Calculated properties

formula & system & functional & remark & log10(net TOF / s⁻¹) at 250 °C, without competing reactions & log10(net TOF / s⁻¹) at 400 °C, without competing reactions & log10(net TOF / s⁻¹) at 550 °C, without competing reactions \\
\hline
a-SiO2 with a surface OH coverage of 4.1 per nm² & reaction O-H* + MoCl5 → O-MoCl4* + HCl at a full inhibitor layer of ethanol (bound by EtOH + OH* → C2H5O* + H2O; 3.4 per nm²), less one molecule per cell,, supercell area 1.45 nm², p_gas = 10 Pa & transition-state theory on rev-vdW-DF2//r2SCAN+rVV10 & not checked against measurements; from a constrained structure, not a true saddle; one patch of a glass that a learned potential made; the slab has a lower form; with estimated vibrations & 1.6 & 1.1 & 0.9 \\